With HSEsol, we obtain for substitutional calcium on the yttrium site in a sheet of YInSSe2 (25% Ca) (remark: doubtful: a missing or small moment may come from starting with too little spin, or none) a net spin magnetization integrated over the cell of 0.000 μB and a highest spin magnetic moment among all atomic sites of 0.000 μB. Calculations on neutral interstitial lithium in Al3BN4 (space group P-42m) (under +2.4% of biaxial strain in the (001) plane, 32-atom cell) with PBE yield a net spin magnetization integrated over the cell of 0.990 μB and a highest spin magnetic moment among all atomic sites of 0.094 μB. With r2SCAN, we obtain for substitutional gallium on the germanium site (site 2 of 2) in PbGe3O8 (space group Immm) (1 in 6) (remark: doubtful: the moment doesn't fit the electron count, so bands are partly filled on this k-mesh) a net spin magnetization integrated over the cell of 0.556 μB and a highest spin magnetic moment among all atomic sites of 0.121 μB. With LDA, we obtain for substitutional germanium on the antimony site in K5CuSb2 (space group R-3m) (under +1.2% of biaxial strain in the (0001) plane (on the ordered crystal's own axes), 1 in 8) a net spin magnetization integrated over the cell of 1 μB and a highest spin magnetic moment among all atomic sites of 0.488 μB. With AM05, we obtain for a neutral vacancy on the zinc sublattice in ordered Mg0.75Zn0.25O (space group C2/m) (32-atom cell) (remark: doubtful: the moment doesn't fit the electron count, so bands are partly filled on this k-mesh) a net spin magnetization integrated over the cell of 1.76 μB and a highest spin magnetic moment among all atomic sites of 0.128 μB. With PBEsol, we obtain for a neutral vacancy on the gallium sublattice (site 7 of 7) in ordered In0.125Ga0.875As (space group P1) (32-atom cell) (remark: doubtful) a net spin magnetization integrated over the cell of 0.011 μB and a highest spin magnetic moment among all atomic sites of 0.001 μB. With PBEsol, we obtain for neutral interstitial nitrogen in w-boron nitride (36-atom cell) a net spin magnetization integrated over the cell of 1 μB and a highest spin magnetic moment among all atomic sites of 0.383 μB. With PBEsol, we obtain for a neutral O vacancy (site 2 of 3) in CoV2O6 (space group C2/m) (27-atom cell) a net spin magnetization integrated over the cell of 9 μB and a highest spin magnetic moment among all atomic sites of 2.142 μB. With r2SCAN+D4, we obtain for substitutional copper on the zinc site in Mg2ZnO3 (space group P-3m1) (1 in 9) a net spin magnetization integrated over the cell of 1 μB and a highest spin magnetic moment among all atomic sites of 0.667 μB. Calculations on a neutral P vacancy in Al5PAs4 (space group R3m) (40-atom cell) with LDA (remark: doubtful: the moment doesn't fit the electron count, so bands are partly filled on this k-mesh) yield a net spin magnetization integrated over the cell of 0.557 μB and a highest spin magnetic moment among all atomic sites of 0.101 μB. Calculations on a neutral Ti vacancy (site 2 of 2) in Ti2N2ClBr (space group R3m) (24-atom cell) with LDA yield a net spin magnetization integrated over the cell of 0.000 μB and a highest spin magnetic moment among all atomic sites of 0.000 μB. Calculations on substitutional zirconium on the aluminum site (site 1 of 3) in ordered In0.5Al1.5O3 (space group R3) (1 in 12) with r2SCAN (remark: doubtful) yield a net spin magnetization integrated over the cell of 0.253 μB and a highest spin magnetic moment among all atomic sites of 0.025 μB. Calculations on substitutional carbon on the nitrogen site in chalcopyrite beryllium silicon nitride (space group I-42d) (1 in 16) with PBEsol yield a net spin magnetization integrated over the cell of 0.999 μB and a highest spin magnetic moment among all atomic sites of 0.316 μB. With r2SCAN, we obtain for substitutional phosphorus on the tellurium site in a sheet of platinum ditelluride (7.14% P) a net spin magnetization integrated over the cell of 1 μB and a highest spin magnetic moment among all atomic sites of 0.199 μB. With revPBE, we obtain for substitutional oxygen on the fluorine site in zinc hexafluorozirconate (space group Fm-3m) (16.7% O) a net spin magnetization integrated over the cell of 1 μB and a highest spin magnetic moment among all atomic sites of 0.665 μB. With HSEsol, we obtain for substitutional gallium on the silicon site in β-silicon nitride (1 in 12) (remark: doubtful) a net spin magnetization integrated over the cell of 0.500 μB and a highest spin magnetic moment among all atomic sites of 0.239 μB.